Computed values

PdTi₄Zn (Cmmm, No. 65) by DFT-LDA (remark: doubtful: it includes the strain energy of another functional's geometry) => heat of formation -0.30 eV/atom
Al₂Ga₂In₃P₇ (R3m, No. 160) by r²SCAN => heat of formation -0.49 eV/atom
PbLa2TiO6 (R-3) by HSE => heat of formation -2.87 eV/atom
Sc2TiSiC (P4/mmm) by MACE-MPA-0 (machine-learned potential) => heat of formation -0.66 eV/atom